Calculated properties

IrO$_{2}$Cl$_{2}$ → IrOCl$_{2}$ + O (gas phase) was studied in CCSD(T)//ωB97X-D3(BJ) (remark: not checked against measurements; some of this molecule's thresholds have a large triples correction), where its bond dissociation energy at 0 K equals 3.18 eV.
Within HSE06, Cu at an interstitial site ($\mathrm{Cu_{i}}$) in α-quartz SiO$_{2}$ in P3$_{2}$21, no. 154 (total spin moment of 1 μB in the 0 charge state and 0 μB in the -1 charge state, with a metastable structure in the -1 charge state) (remark: one charge is never the lowest (negative U); such energies were too low in their lab check) is found to have a vertical emission energy if radiative (electron capture at charge 0) of 0.47 eV, a vertical photoionization energy (electron release from charge -1) of 3.50 eV, a vertical emission energy if radiative (hole capture at charge -1) of 4.32 eV and a vertical photoionization energy (hole release from charge 0) of 7.35 eV.
An O atom (neighbours Ga at 1.86 Å (which has 3 O), Zn at 1.95 Å (4 O), Zn at 1.99 Å (4 O), Zn at 2.20 Å (5 O); 2.77 Å from the defect) at an O vacancy (charge +1; the missing O was bonded to 1 Ga and 2 Zn; nearest metals Ga at 1.6 Å, Zn at 1.7 Å, Zn at 2.6 Å, Ga at 3.0 Å and Zn at 3.7 Å) in a-InGaZnO (In:Ga:Zn = 1:3:6) was studied in HSE06 on r2SCAN geometries (remark: a learned potential made the glass; this form is never the stable one in HSE06), where its net s spin on the atom (in its PAW sphere) equals 0.004 electrons and its net p spin on the atom (in its PAW sphere) equals 0.065 electrons.
Within PBEsol + non-self-consistent spin-orbit coupling on rescaled r2SCAN geometries, an isolated 0.68 nm thick (110) slab of WSi$_{2}$ in I4/mmm, no. 139 (thickness 3 ML, temperature 300 K, current direction [1$\bar{1}$0]) (remark: not checked against measurements) is found to have a ballistic conductance per width of 6.53 G₀/nm, a ballistic conductance per cross-sectional area of 0.743 ×10¹⁵ S/m², a ratio to the bulk's ballistic conductance per area of 5.63 and a ratio to the bulk's conductivity (at the same constant relaxation time) of 2.90.
Al at an interstitial site ($\mathrm{Al_{i}}$) in bixbyite In$_{2}$O$_{3}$ (q = +3, defect density 1×10²⁰ cm⁻³, without phonon-carrier scattering) was studied in r2SCAN + T-matrix and Boltzmann transport (remark: this method missed its lab check on dopants that give free carriers; the defect's scattering is probably a little low), where its mean phonon-defect scattering rate (0.5 THz) equals 0.22 ns⁻¹, its mean phonon-defect scattering rate (1 THz) equals 4.7 ns⁻¹, its mean phonon-defect scattering rate (1.5 THz) equals 45 ns⁻¹, its mean phonon-defect scattering rate (2 THz) equals 100 ns⁻¹, its mean phonon-defect scattering rate (3 THz) equals 150 ns⁻¹ and its mean phonon-defect scattering rate (4 THz) equals 150 ns⁻¹.
Within PBEsol on r2SCAN+rVV10 geometries, a vacancy of O at the head-to-tail 90° domain wall on (011) in polar orthorhombic (Pca21) HfO2 (a twin that exchanges b and c, by the operation (a,c,b), charge 0, defect at (0.25, 0.75, 0.75) of the non-polar parent's cell, 3-fold O site, one defect per 74 Å² of wall) (remark: not checked against measurements) is found to have a size of its energy difference between the two domains of 0.002 eV.
Tetrakis(dimethylamido)hafnium adsorbed on bare (100) face of TiN (simulation cell cross-section 1.16 nm²) was studied in r2SCAN+rVV10, where its change in the cell's dipole moment on adsorption (positive if its positive end points outward) equals 0.23 e Å, its change in work function on adsorption equals -0.39 eV, its zero-point correction to the adsorption energy equals 0.12 eV and its harmonic entropy of adsorption (250 °C, 1 bar) equals -300 J/(mol K).
A Ge atom (bonded to 3 Si at 2.39 to 2.41 Å and 1 Ge at 2.41 Å; 2.9 Å into the Si0.75Ge0.25 from the interface) in a stack of SiO$_{2}$ on Si$_{0.75}$Ge$_{0.25}$(110) biaxially strained to the Si lattice constant was studied in PBEsol ΔSCF on HSE06 geometries (remark: atoms' shifts narrowly missed their lab check; one small model of the interface), where its core-level Ge 2p binding-energy shift (relative to the mean line inside the Si0.75Ge0.25) equals 0.00 eV, its initial-state part of the Ge 2p shift (relative to the mean line inside the Si0.75Ge0.25) equals -0.03 eV and its final-state (screening) part of the Ge 2p shift (relative to the mean line inside the Si0.75Ge0.25) equals 0.03 eV.
Within ωB97M-V//ωB97X-D3(BJ), gaseous HfCl4(thf) (name: tetrachloro(tetrahydrofuran)hafnium) (remark: not checked against measurements) is found to have a vertical ionization energy of 10.82 eV, an adiabatic ionization energy of 9.66 eV, a vertical electron affinity of 0.21 eV, an adiabatic electron affinity of 0.64 eV and an anion vertical detachment energy of 1.45 eV.
a free-standing (100) film of 4 cation layers cut from polar orthorhombic (Pca21) Hf0.5Zr0.5O2 (polar axis c, Hf and Zr in alternate planes, with 2 × (O replaced by 2 F) on each face per 26 Å² cell) was studied in HSE06 on r2SCAN+rVV10 geometries (remark: this method missed its lab check; the k-mesh can miss a band edge), where its ionisation energy (from the bulk band edge, polarization's positive face) equals 10.26 eV and its ionisation energy (from the bulk band edge, polarization's negative face) equals 10.32 eV.
Within ωB97M-V without VV10//ωB97X-D3(BJ), gaseous Ir(OMe)2 (name: dimethoxoiridium) (remark: a ground state's spin is unsure) is found to have a dipole moment of 2.13 D.
Tricarbonyl(trimethylenemethane)ruthenium adsorbed on a full inhibitor layer of acetylacetone (enol) (bound by Hacac + OH* → C5H7O2* + H2O; 3.6 per nm²), less one molecule per cell, on a-Al$_{2}$O$_{3}$ with an OH site density of 7.2 sites/nm² (lateral cell area 1.11 nm², under 10 Pa of gas) was studied in transition-state theory on HSE06-D3(BJ)//r2SCAN+rVV10 (remark: not checked against measurements; one patch of a glass that a learned potential made; the slab has a lower form; with estimated vibrations), where its log10 of the equilibrium fractional coverage by the intact molecule, ignoring reactions (250 °C) equals -9.9.